Calculated properties

Compound & System & Theory & Remark & Standard Gibbs energy change at 25 °C [kJ mol⁻¹] \\
\hline
aqueous conversion of [BaF(H2O)7]⁺ (distorted dodecahedral, singlet) to [BaF(H2O)6]⁺ (pentagonal bipyramidal, singlet) & water gained or lost referenced to the liquid & PBE0-D3(BJ)/SMD//B3LYP-D4 with no outer waters & not checked against measurements & -8.0 \\